Relaxed structures from a DFT study of these cases:
- C on O's site with added H near the interface of amorphous Al2O3 on amorphous InGaZn4O7
- C on O's site near the interface of amorphous Al2O3 on amorphous InGaZn4O7

They can include metastable forms and reference structures, such as a clean host or a free molecule. Learned potentials proposed many of the starting structures, and made any amorphous part.

A periodic cell (Al52CGa11HIn11O154Zn44, charge +2, net moment 1 μB), relaxed in r2SCAN:
274
Lattice="11 0 0 0 11 0 0 0 25.5228" pbc="T T T"
Al 3.624 1.343 0.006
Zn 3.551 4.28 0.103
Zn 2.436 6.802 0.123
Zn 0.566 1.32 0.195
O 5.471 3.744 0.164
O 8.621 7.797 0.244
Al 10.675 4.572 0.328
Zn 5.112 8.665 0.418
Ga 6.655 0.496 0.52
Zn 10.568 7.87 0.536
O 7.04 9.734 0.61
In 7.591 5.855 0.696
O 3.208 8.77 0.749
Zn 8.63 2.31 1.401
O 2.996 5.578 1.423
O 6.002 7.237 1.463
O 3.904 1.901 1.671
O 10.428 1.546 1.824
O 7.748 3.949 2.043
O 6.877 1.349 2.136
O 10.838 4.453 2.121
O 0.803 7.611 2.17
In 7.746 8.458 2.187
In 5.705 3.155 2.261
Zn 4.458 6.509 2.365
Zn 1.326 5.725 2.498
Zn 2.336 8.856 2.528
O 8.581 6.55 2.559
Zn 10.619 10.889 2.772
Ga 3.036 0.95 2.993
O 1.647 10.668 2.958
O 9.52 9.333 3.109
Zn 0.334 2.777 3.164
O 4.871 4.837 3.275
In 8.959 4.779 3.592
Zn 10.525 7.707 3.633
O 3.765 7.912 3.583
O 6.966 9.619 3.724
O 4.405 10.973 3.751
Zn 6.386 0.61 3.869
O 2.147 2.381 3.859
Zn 5.165 9.084 4.304
O 5.432 2.445 4.43
O 1.916 5.471 4.394
In 3.411 3.88 4.629
O 10.229 3.377 4.724
Zn 5.826 5.732 4.71
O 10.298 0.204 4.818
Ga 8.665 10.004 4.756
O 0.963 8.482 4.932
Zn 1.144 10.434 4.939
O 9.915 6.351 4.968
Zn 2.58 7.271 5.01
O 7.581 4.935 5.231
O 6.492 7.378 5.4
O 7.649 0.408 5.49
Zn 4.34 0.695 5.583
In 0.358 4.905 5.748
Zn 9.393 1.627 5.901
Ga 8.229 6.795 5.865
O 4.664 4.727 6.028
O 2.467 0.297 6.09
O 8.979 8.726 6.113
In 6.437 3.286 6.164
O 4.95 9.749 6.181
Zn 1.376 1.733 6.602
O 1.834 3.608 6.651
In 10.962 8.21 6.741
O 3.225 7.694 6.771
Zn 5.251 7.917 6.852
Zn 6.51 10.728 6.978
O 5.385 1.462 7.07
O 8.212 2.559 7.146
Zn 3.031 9.666 7.221
O 0.575 6.281 7.386
O 10.727 1.566 7.547
O 8.663 6.675 7.681
Zn 4.606 5.132 7.926
O 1.078 9.498 7.928
O 6.187 4.088 8.212
Zn 2.333 6.846 8.237
O 5.528 6.806 8.378
Zn 4.135 1.339 8.502
Zn 9.69 2.938 8.537
Ga 1.898 3.75 8.525
Zn 0.13 0.042 8.649
O 6.716 9.639 8.592
Zn 7.012 2.421 8.72
In 8.525 8.548 8.737
Zn 7.234 5.679 8.813
Zn 10.197 5.748 8.83
O 3.905 10.335 8.922
O 3.021 5.112 9.038
O 2.559 2.155 9.13
O 0.298 4.056 9.351
O 8.724 4.511 9.398
O 9.47 10.238 9.567
Zn 5.873 8.122 9.711
O 5.637 1.655 9.909
O 2.517 7.644 9.97
O 8.483 2.081 10.118
O 10.498 7.169 10.135
O 7.592 7.281 10.185
Zn 5.416 10.676 10.211
O 1.017 0.162 10.428
In 2.507 9.692 10.365
Ga 8.341 0.325 10.63
Zn 3.355 5.353 10.996
Ga 8.388 3.777 11.102
Ga 1.077 7.237 11.064
In 2.22 1.748 11.215
Ga 5.421 2.765 11.319
Zn 0.25 4.413 11.327
Zn 10.592 9.928 11.284
O 6.924 10.422 11.344
O 6.58 4.202 11.444
O 3.775 0.066 11.523
Zn 8.977 7.026 11.512
O 5.092 7.736 11.53
O 3.729 3.441 11.56
C 4.657 6.631 11.81
O 9.483 5.088 11.907
O 1.121 8.864 11.917
O 0.468 2.623 12.018
O 1.554 5.714 12.052
O 9.397 0.255 12.185
O 9.337 8.664 12.491
Ga 10.027 1.806 12.884
O 8.448 2.796 12.931
H 5.066 6.273 12.859
Zn 7.857 9.786 12.948
Zn 6.81 5.342 12.987
O 5.55 1.779 13.092
Al 4.154 0.495 13.189
O 2.878 1.682 13.453
Zn 4.093 3.325 13.645
Zn 10.934 8.694 13.58
O 8.05 6.429 13.834
Zn 9.698 5.404 13.858
O 2.691 7.445 14.013
Ga 7.059 2.483 14.119
Al 1.633 5.879 14.082
Zn 1.358 2.661 14.159
O 4.121 10.095 14.245
O 0.27 4.34 14.311
O 3.053 4.731 14.328
O 0.068 6.905 14.252
O 10.836 1.456 14.444
O 6.226 4.139 14.397
O 5.907 7.981 14.555
O 1.091 9.864 14.608
O 7.048 10.343 14.597
Al 2.668 9.082 14.741
Zn 4.351 6.899 14.758
Al 7.487 7.38 15.243
Al 5.538 9.61 15.354
Al 0.202 0.132 15.486
O 7.682 1.766 15.708
Al 7.937 0.043 15.929
O 9.592 10.463 15.919
Al 10.879 6.882 16.042
O 9.064 7.875 15.998
O 1.866 3.107 16.072
O 4.684 3.172 16.132
O 1.421 5.77 16.092
Al 0.304 4.27 16.152
Al 3.173 4.292 16.164
Al 6.01 4.61 16.152
O 4.423 5.702 16.268
O 9.887 5.458 16.448
O 3.208 8.738 16.373
O 6.942 6.213 16.459
O 5.271 0.07 16.586
O 6.459 8.851 16.821
O 0.873 0.506 16.979
O 7.442 3.933 17.05
O 0.385 8.311 17.016
Al 9.793 9.096 17.013
Al 4.73 1.7 17.138
O 10.743 3.072 17.272
Al 1.414 2.061 17.503
Al 7.707 2.229 17.55
Al 8.463 5.316 17.536
O 7.643 0.125 17.723
Al 2.034 8.723 17.688
Al 3.652 6.198 17.845
O 3.186 1.502 17.908
O 3.123 4.545 18.02
Al 6.503 7.458 18.015
Al 6.051 10.227 18.055
O 6.042 2.251 18.271
O 2.499 7.257 18.564
O 5.149 6.491 18.67
O 7.851 6.573 18.713
O 9.454 9.458 18.692
O 9.006 1.896 18.76
O 2.179 10.025 18.836
Al 10.355 3.14 19.033
O 9.221 4.539 19.035
O 1.268 2.787 19.154
O 6.015 8.817 19.187
Al 9.025 0.178 19.261
Al 3.252 0.366 19.255
O 5.029 0.103 19.356
Al 2.533 4.031 19.641
Al 5.733 3.046 19.798
O 1.17 5.297 20.006
Al 9.974 8.423 20.046
O 6.52 4.593 20.125
O 3.97 3.005 20.207
Al 8.31 5.54 20.191
O 0.706 8.396 20.157
O 10.658 0.271 20.286
Al 5.298 5.841 20.314
Al 1.974 6.99 20.307
Al 1.151 10.125 20.427
O 9.533 6.844 20.537
O 7.772 10.944 20.52
Al 5.033 8.594 20.646
O 3.618 5.511 20.67
O 2.433 0.356 20.828
Al 6.088 0.306 20.875
O 10.476 3.093 20.924
O 3.299 8.291 20.974
O 5.955 2.024 21.215
O 5.879 7.15 21.322
Al 0.514 4.448 21.4
O 9.331 9.113 21.539
Al 10.741 1.492 21.658
O 5.314 9.951 21.696
Al 4.337 2.564 21.933
O 2.113 3.816 22.027
O 8.31 5.548 22.048
O 1.803 6.615 22.122
Al 9.007 7.311 22.203
Al 8.426 10.511 22.202
O 0.899 10.042 22.393
O 9.238 1.158 22.517
Al 3.253 5.319 22.528
Al 2.33 0.287 22.605
Al 2.943 8.057 22.743
O 3.967 1.095 22.817
O 4.708 4.065 22.841
O 1.066 1.618 22.912
O 6.86 0.285 23.019
O 10.742 4.852 22.963
O 7.649 7.852 23.149
O 4.173 6.823 23.212
Al 5.963 7.213 23.204
O 10.415 7.529 23.287
O 7.534 3.371 23.424
Al 8.919 4.587 23.356
Al 5.079 10.525 23.419
Al 10.651 9.306 23.494
O 3.245 9.813 23.489
Al 7.899 1.652 23.559
Al 0.756 6.366 23.645
Al 1.609 3.259 23.745
O 9.002 9.95 23.865
Al 6.024 4.182 24.052
O 2.27 5.096 24.111
O 5.75 8.869 24.132
O 1.877 7.876 24.193
O 6.469 5.848 24.32
Al 7.761 8.898 24.602
O 2.989 2.71 24.708
Al 2.125 9.546 25.029
O 5.053 0.383 25.113
O 0.37 3.146 25.084
O 9.064 4.751 25.129
O 0.308 9.54 25.183
O 8.031 1.456 25.283
O 0.364 6.138 25.442
O 2.188 0.304 25.492

A periodic cell (Al52CGa11HIn11O154Zn44, charge +2, net moment 1 μB), relaxed in r2SCAN:
274
Lattice="11 0 0 0 11 0 0 0 25.5228" pbc="T T T"
O 2.203 0.33 0.004
Al 3.645 1.362 0.034
Zn 3.593 4.399 0.052
Zn 0.568 1.33 0.177
O 5.541 3.909 0.168
O 8.576 7.759 0.185
Zn 2.292 6.948 0.343
Al 10.696 4.587 0.355
Zn 10.534 7.908 0.425
Zn 5.104 8.648 0.382
Ga 6.662 0.506 0.52
O 7.022 9.737 0.596
In 7.57 5.826 0.655
O 3.224 8.836 0.794
Zn 8.627 2.323 1.401
O 2.998 5.598 1.45
O 6.019 7.205 1.433
O 3.974 1.881 1.697
O 10.423 1.559 1.81
O 7.76 3.991 2.049
O 6.888 1.365 2.132
O 10.844 4.478 2.148
O 0.865 7.612 2.096
In 7.739 8.455 2.132
In 5.717 3.196 2.257
Zn 4.471 6.521 2.373
Zn 1.346 5.712 2.56
O 8.694 6.61 2.583
Zn 2.369 8.877 2.608
Zn 10.662 10.897 2.747
Ga 3.046 0.95 3.007
O 9.524 9.358 2.992
O 1.653 10.674 3.003
Zn 0.312 2.775 3.154
O 4.88 4.873 3.31
Zn 10.466 7.659 3.494
In 8.92 4.813 3.626
O 3.793 7.894 3.628
O 6.941 9.57 3.688
Zn 6.295 0.604 3.838
O 2.14 2.404 3.789
O 4.373 10.973 3.82
O 5.461 2.494 4.373
O 1.929 5.456 4.437
Zn 5.246 8.945 4.457
In 3.413 3.837 4.596
Ga 8.644 10.013 4.633
O 10.16 3.362 4.693
O 10.277 0.175 4.79
Zn 5.718 5.768 4.825
O 0.947 8.395 4.841
O 9.928 6.343 5.042
Zn 1.077 10.353 4.998
Zn 2.616 7.272 5.074
O 7.541 5.019 5.266
O 7.646 0.433 5.376
O 6.335 7.383 5.611
Zn 4.246 0.519 5.684
In 0.34 4.825 5.713
Zn 9.385 1.574 5.907
Ga 8.125 6.865 5.891
O 8.901 8.671 5.891
In 6.408 3.244 6.136
O 4.596 4.662 6.054
O 2.386 0.168 6.184
O 4.978 9.737 6.226
O 1.723 3.494 6.599
In 10.784 7.983 6.555
Zn 1.39 1.569 6.933
O 3.256 7.657 6.853
Zn 6.582 10.771 6.882
O 5.347 1.441 7.051
O 8.159 2.5 7.134
Zn 5.324 8.12 7.275
O 0.514 6.149 7.409
Zn 2.813 9.548 7.378
O 10.619 1.434 7.631
O 8.658 6.821 7.737
O 0.813 9.318 7.706
Zn 4.606 5.123 7.92
O 6.172 4.024 8.172
Zn 2.236 6.807 8.221
Ga 1.836 3.723 8.434
O 6.698 9.574 8.4
Zn 4.128 1.12 8.536
Zn 9.591 2.856 8.552
O 5.551 6.709 8.591
Zn 10.997 10.786 8.63
Zn 6.862 2.301 8.707
Zn 7.255 5.612 8.682
O 2.44 2.023 8.858
Zn 10.171 5.736 8.891
O 2.992 5.029 8.995
O 3.84 10.218 8.959
In 8.337 8.509 9.063
O 0.285 3.984 9.381
O 8.688 4.513 9.395
O 9.413 10.178 9.693
O 5.595 1.353 9.892
O 2.434 7.565 9.936
Zn 5.661 10.126 10.037
O 8.365 2.101 10.083
O 10.426 7.114 10.242
O 1.105 10.877 10.281
Zn 5.622 7.062 10.502
O 7.569 7.193 10.453
In 2.813 9.53 10.678
Ga 8.434 0.408 10.797
Zn 3.025 4.913 10.93
In 1.994 1.614 10.953
Ga 8.298 3.754 11.096
Ga 1.043 7.249 11.059
O 6.251 3.998 11.245
O 4.75 8.616 11.245
Zn 0.217 4.41 11.331
Ga 5.144 2.283 11.361
O 3.502 3.098 11.402
Zn 10.691 9.992 11.427
O 7.037 10.427 11.396
C 5.622 5.157 11.678
Zn 9.004 7.036 11.732
O 3.506 0.292 11.795
O 9.457 5.011 11.899
O 1.633 5.721 12.04
O 1.185 8.802 12.026
O 0.625 2.695 12.113
H 4.624 4.889 12.074
O 9.66 0.487 12.157
O 9.442 8.744 12.624
O 8.327 2.734 12.801
Zn 7.779 9.655 13.012
O 5.54 1.716 13.149
Ga 10.098 2.033 13.11
Zn 4.765 8.166 13.077
Zn 6.674 5.706 13.236
Al 4.057 0.525 13.435
Zn 0.045 8.617 13.689
O 8.22 6.482 13.846
Zn 9.745 5.342 13.852
O 3.083 7.512 13.855
Al 2.014 6.078 14.047
Ga 7.085 2.497 14.13
Zn 1.529 2.708 14.11
Zn 4.306 3.23 14.18
O 2.742 4.429 14.213
O 0.246 6.716 14.214
O 6.379 8.335 14.156
O 0.18 1.228 14.323
O 3.125 1.639 14.312
O 4.268 9.961 14.322
O 10.463 3.691 14.387
O 6.228 4.166 14.386
O 7.233 10.671 14.606
O 1.296 9.637 14.806
Al 2.879 8.885 14.972
Al 7.645 7.504 15.216
Al 5.833 9.805 15.316
Al 0.414 0.024 15.505
O 7.813 1.93 15.732
O 9.761 10.435 15.931
Al 8.191 0.227 15.961
O 4.352 5.684 16.026
O 1.797 6.027 15.955
O 9.218 7.816 15.99
Al 10.742 3.753 16.118
Al 5.919 4.788 16.141
Al 0.142 6.774 16.071
O 4.648 3.224 16.162
O 1.487 3.262 16.238
Al 2.914 4.482 16.153
O 6.828 6.399 16.281
O 5.356 0.123 16.588
O 10.127 5.401 16.58
O 3.278 8.422 16.602
O 6.611 8.906 16.679
O 0.951 0.543 17.014
O 7.426 4.163 17.03
Al 9.862 9.052 17.042
Al 4.869 1.774 17.141
O 0.443 8.248 17.091
O 9.855 2.831 17.26
Al 1.645 2.001 17.527
Al 3.582 6.478 17.464
Al 7.978 2.516 17.565
Al 8.596 5.367 17.583
O 7.802 0.119 17.719
O 3.313 1.542 17.946
O 3.069 4.731 17.931
Al 6.473 7.466 17.85
Al 2.019 8.677 17.861
Al 6.176 10.295 18.027
O 6.189 2.339 18.221
O 5.091 6.519 18.458
O 7.834 6.612 18.602
O 2.496 7.213 18.648
O 9.519 9.486 18.71
O 1.118 2.942 18.919
O 2.279 10.072 18.855
O 5.966 8.832 19.04
Al 10.233 3.086 19.136
O 9.238 4.601 19.118
O 8.797 1.951 19.167
Al 9.001 0.194 19.299
Al 3.383 0.378 19.289
O 5.151 0.167 19.351
Al 2.533 4.185 19.502
Al 5.781 3.102 19.747
O 3.972 3.107 20.107
O 6.504 4.692 20.081
O 1.168 5.306 20.073
Al 5.236 5.923 20.122
O 0.772 8.434 20.142
Al 10.044 8.525 20.093
Al 8.236 5.634 20.184
O 10.717 0.289 20.277
Al 2.055 6.972 20.35
Al 1.226 10.166 20.44
O 9.386 7.012 20.493
O 3.603 5.585 20.649
Al 5.051 8.658 20.575
O 7.781 10.802 20.564
O 2.483 0.449 20.815
Al 6.146 0.366 20.928
O 10.575 3.051 20.967
O 3.327 8.351 20.989
O 5.933 2.092 21.181
O 5.886 7.184 21.19
Al 0.601 4.392 21.442
Al 10.775 1.453 21.699
O 9.566 9.212 21.668
O 5.311 9.99 21.67
Al 4.272 2.647 21.865
O 8.4 5.566 22.045
O 2.216 3.773 22.058
O 1.85 6.649 22.151
Al 9.057 7.312 22.215
Al 8.432 10.489 22.246
O 0.983 10.083 22.373
O 9.254 1.14 22.53
Al 3.311 5.351 22.525
Al 2.377 0.334 22.608
O 3.99 1.16 22.795
O 4.737 4.104 22.819
Al 2.991 8.087 22.763
O 6.853 0.335 22.977
O 1.091 1.627 22.968
O 10.814 4.831 22.983
O 7.656 7.967 23.009
Al 5.998 7.243 23.091
O 4.234 6.85 23.167
O 10.456 7.512 23.308
O 7.575 3.394 23.399
Al 8.981 4.588 23.354
Al 10.641 9.332 23.392
Al 5.084 10.567 23.402
Al 7.913 1.675 23.549
O 3.28 9.856 23.508
Al 0.835 6.369 23.672
Al 1.666 3.282 23.79
O 8.985 9.967 23.918
Al 6.064 4.234 23.999
O 2.305 5.111 24.106
O 5.779 8.883 24.107
O 6.557 5.899 24.209
O 1.951 7.881 24.236
Al 7.724 8.901 24.571
O 3.049 2.753 24.759
Al 2.141 9.58 25.03
O 5.071 0.416 25.095
O 0.418 3.171 25.121
O 9.089 4.74 25.136
O 0.317 9.563 25.108
O 8.02 1.485 25.275
O 0.366 6.152 25.445

A periodic cell (Al52CGa11HIn11O154Zn44, charge -1), relaxed in r2SCAN:
274
Lattice="11 0 0 0 11 0 0 0 25.5228" pbc="T T T"
Al 3.616 1.354 0.04
Zn 3.56 4.404 0.051
Zn 0.547 1.329 0.207
O 5.515 3.903 0.173
O 8.551 7.743 0.164
Al 10.674 4.578 0.353
Zn 2.22 6.983 0.399
Zn 5.074 8.629 0.375
Ga 6.637 0.495 0.52
Zn 10.502 7.904 0.461
O 6.998 9.726 0.573
In 7.549 5.803 0.67
O 3.197 8.848 0.791
Zn 8.606 2.292 1.439
O 2.972 5.602 1.44
O 5.987 7.19 1.419
O 3.944 1.863 1.7
O 10.409 1.545 1.823
O 6.86 1.355 2.126
O 7.746 3.969 2.066
O 10.838 4.465 2.14
O 0.857 7.597 2.094
In 7.728 8.438 2.112
In 5.684 3.189 2.28
Zn 4.442 6.517 2.389
O 8.654 6.578 2.55
Zn 1.336 5.693 2.591
Zn 2.354 8.898 2.641
Zn 10.722 10.874 2.788
O 9.525 9.351 2.916
Ga 3.03 0.942 3.05
O 1.66 10.677 2.971
Zn 0.31 2.761 3.162
O 4.842 4.871 3.318
Zn 10.459 7.677 3.544
In 8.916 4.807 3.648
O 3.777 7.902 3.625
O 6.926 9.578 3.63
O 2.14 2.427 3.783
O 4.379 10.976 3.82
Zn 6.272 0.624 3.86
O 5.481 2.52 4.371
O 1.939 5.452 4.444
Zn 5.269 8.915 4.46
Ga 8.617 10.014 4.567
O 10.166 3.334 4.695
In 3.403 3.822 4.677
O 10.25 0.152 4.762
Zn 5.708 5.737 4.831
O 0.881 8.338 4.856
O 9.943 6.261 5.015
Zn 2.577 7.296 5.078
O 7.657 0.443 5.331
O 7.537 5.014 5.28
Zn 0.922 10.268 5.29
O 6.301 7.368 5.584
Zn 4.263 0.472 5.712
In 0.357 4.798 5.734
O 8.896 8.597 5.704
Zn 9.408 1.578 5.891
Ga 8.074 6.854 5.919
O 2.406 0.196 6.137
O 4.632 4.647 6.093
In 6.424 3.227 6.196
O 5.106 9.757 6.195
O 1.825 3.547 6.598
In 10.679 7.891 6.62
O 3.239 7.742 6.823
Zn 6.653 10.831 6.913
O 5.367 1.459 7.003
Zn 1.526 1.616 6.993
O 8.178 2.455 7.144
Zn 5.335 8.201 7.309
O 0.558 6.122 7.42
O 0.688 9.512 7.381
Zn 2.741 9.584 7.426
O 10.698 1.479 7.541
O 8.77 6.931 7.71
Zn 4.696 5.168 7.955
O 6.235 4.047 8.222
Zn 2.325 6.776 8.195
O 6.775 9.638 8.421
Zn 9.725 2.868 8.518
Ga 1.961 3.795 8.467
Zn 4.248 1.169 8.567
O 5.58 6.792 8.576
Zn 0.021 10.847 8.609
O 2.542 2.075 8.807
Zn 7.022 2.38 8.826
Zn 7.264 5.613 8.947
O 3.811 10.295 8.868
O 3.084 5.103 9.03
Zn 10.242 5.711 8.965
In 8.319 8.492 9.193
O 8.793 4.461 9.322
O 0.4 3.972 9.394
O 9.525 10.118 9.676
O 2.289 7.762 9.785
O 5.717 1.353 9.904
O 8.634 2.02 10.054
Zn 5.744 10.235 10.076
O 1.155 10.943 10.202
O 10.414 7.143 10.253
O 7.511 7.053 10.434
Zn 5.407 7.146 10.514
In 2.861 9.597 10.669
Ga 8.606 0.363 10.82
In 2.126 1.664 10.926
Zn 3.603 5.048 11.02
Ga 1.079 7.243 11.043
Ga 8.476 3.64 11.11
O 4.793 8.922 11.185
O 3.683 3.103 11.348
O 6.668 3.809 11.309
Ga 5.414 2.454 11.36
Zn 0.452 4.388 11.369
Zn 10.798 9.931 11.368
O 7.235 10.347 11.358
O 3.42 0.292 11.841
O 9.633 4.909 11.829
Zn 8.959 6.928 11.756
O 1.67 5.771 12.045
O 1.214 8.797 12.027
O 0.732 2.641 12.142
C 4.899 6.043 12.105
O 9.827 0.381 12.184
O 9.437 8.63 12.66
Zn 6.496 5.255 12.816
O 8.498 2.591 12.899
H 4.127 5.987 12.873
Zn 4.855 7.91 12.948
Zn 7.804 9.604 13.044
O 5.639 1.612 13.1
Ga 10.222 1.943 13.117
Al 4.113 0.554 13.407
O 8.072 6.214 13.633
Zn 0.069 8.589 13.683
Zn 9.729 5.279 13.784
O 3.01 7.573 13.886
Al 2.021 6.098 13.988
Ga 7.142 2.346 14.115
Zn 1.592 2.727 14.123
Zn 4.358 3.317 14.051
O 6.432 8.39 14.126
O 2.737 4.453 14.242
O 3.225 1.718 14.284
O 0.254 6.685 14.26
O 4.266 10.009 14.337
O 0.234 1.266 14.437
O 10.597 3.748 14.401
O 6.268 4.001 14.39
O 7.245 10.718 14.607
O 1.269 9.648 14.845
Al 2.893 8.942 14.944
Al 7.62 7.312 14.962
Al 5.831 9.801 15.25
Al 0.398 0.012 15.568
O 7.849 1.907 15.802
O 9.059 7.84 15.873
Al 8.165 0.202 16.005
O 4.384 5.698 16.016
O 1.875 6.037 16.032
O 9.744 10.434 15.976
Al 10.789 3.789 16.121
Al 2.991 4.443 16.148
Al 5.931 4.776 16.058
Al 0.237 6.721 16.077
O 4.593 3.261 16.167
O 6.854 6.386 16.233
O 1.519 3.271 16.279
O 5.349 0.186 16.561
O 10.139 5.436 16.612
O 3.217 8.449 16.601
O 6.363 8.923 16.708
O 7.413 4.177 17.019
Al 9.759 8.976 16.983
O 0.928 0.542 17.081
Al 4.848 1.802 17.108
O 0.361 8.21 17.084
O 9.881 2.885 17.262
Al 3.507 6.504 17.389
Al 1.633 2.013 17.541
Al 7.982 2.558 17.538
Al 8.565 5.404 17.54
O 7.752 0.009 17.745
Al 6.428 7.471 17.787
Al 1.954 8.676 17.831
O 3.092 4.734 17.946
O 3.3 1.545 17.953
Al 6.086 10.256 17.981
O 6.178 2.34 18.214
O 5.026 6.579 18.435
O 7.787 6.621 18.583
O 2.434 7.216 18.633
O 9.503 9.441 18.685
O 1.111 2.943 18.949
O 2.228 10.047 18.863
O 8.799 1.912 19.105
Al 10.21 3.091 19.109
O 9.184 4.595 19.104
O 5.998 8.834 19.091
Al 8.947 0.148 19.247
O 5.094 0.141 19.337
Al 3.335 0.36 19.267
Al 2.517 4.192 19.492
Al 5.747 3.101 19.724
O 3.948 3.104 20.117
O 6.455 4.697 20.059
O 1.137 5.306 20.073
Al 5.191 5.939 20.069
Al 10.014 8.509 20.078
Al 8.185 5.634 20.154
O 0.739 8.418 20.177
O 10.685 0.263 20.281
Al 2.03 6.971 20.338
Al 1.19 10.153 20.439
O 9.35 6.997 20.479
O 3.574 5.581 20.643
Al 5.047 8.647 20.572
O 7.766 10.815 20.57
O 2.456 0.429 20.813
Al 6.112 0.345 20.864
O 10.527 3.044 20.954
O 3.318 8.34 20.991
O 5.917 2.07 21.157
O 5.856 7.157 21.193
Al 0.568 4.377 21.428
Al 10.744 1.444 21.679
O 9.527 9.194 21.658
O 5.306 9.988 21.669
Al 4.269 2.627 21.854
O 8.366 5.553 22.031
O 2.181 3.771 22.05
O 1.834 6.644 22.149
Al 9.031 7.299 22.199
Al 8.41 10.489 22.24
O 0.955 10.075 22.386
O 9.237 1.136 22.54
Al 3.283 5.336 22.512
Al 2.351 0.325 22.606
O 3.967 1.15 22.788
O 4.713 4.083 22.82
Al 2.977 8.069 22.761
O 1.067 1.626 22.943
O 6.841 0.321 23.012
O 10.782 4.82 22.972
O 7.63 7.946 23.003
Al 5.974 7.217 23.082
O 4.212 6.824 23.17
Al 8.95 4.584 23.346
O 10.436 7.495 23.287
O 7.547 3.379 23.401
Al 10.617 9.311 23.391
Al 5.072 10.563 23.394
O 3.264 9.841 23.496
Al 7.897 1.662 23.564
Al 0.82 6.359 23.671
Al 1.644 3.271 23.78
O 8.965 9.949 23.909
Al 6.036 4.219 24.004
O 2.274 5.095 24.096
O 5.75 8.862 24.096
O 6.54 5.88 24.205
O 1.939 7.865 24.238
Al 7.697 8.888 24.558
O 3.028 2.749 24.759
Al 2.117 9.57 25.017
O 5.043 0.41 25.091
O 0.396 3.162 25.114
O 9.066 4.727 25.13
O 0.293 9.534 25.106
O 8.008 1.477 25.289
O 0.331 6.147 25.436
O 2.169 0.331 25.467
